When the reaction Sn-O-H* + Sn(NMe2)4 → Sn-O-Sn(NMe2)3* + HNMe2 (next cycle's ligand exchange; following O-H* + SnCl4 → O-SnCl3* + HCl and then O-SnCl3* + H2O → O-SnCl2(OH)* + HCl and then O-SnCl2(OH)* + H2O → O-SnCl(OH)2* + HCl and then O-SnCl(OH)2* + H2O → O-Sn(OH)3* + HCl; the grafted Sn is bonded to one O and one OH of the surface) on α-cristobalite SiO2(101) with 4.9 single silanols per nm² (1.63 nm² cell) is calculated with transition-state theory on rev-vdW-DF2//r²SCAN+rVV10 (remark: r2SCAN+rVV10 missed its lab check on barriers; a barrierless path may exist; the products lie above the transition state; the starting surface has a lower form), the log10(k/s⁻¹) from the adsorbed state at 100 °C is 11.9.